First-principles data

InGaZnO4 (amorphous, low density, 5.53 g/cm³), O atom (neighbours In at 2.11 Å (which has 5 O), In at 2.23 Å (6 O), In at 2.25 Å (6 O), In at 2.33 Å (4 O); 3.52 Å from the defect) at an O vacancy (charge +1; the missing O was bonded to 3 In; nearest metals In at 2.1 Å, In at 2.3 Å, In at 2.4 Å, Ga at 3.6 Å and Zn at 3.7 Å) by r²SCAN (remark: not checked against measurements; a learned potential made the glass; this form is never the stable one in HSE06) → isotropic ¹⁷O hyperfine coupling -64.2 MHz, principal ¹⁷O hyperfine value (smallest in size) -57.2 MHz, principal ¹⁷O hyperfine value (middle in size) -57.2 MHz, principal ¹⁷O hyperfine value (largest in size) -78.3 MHz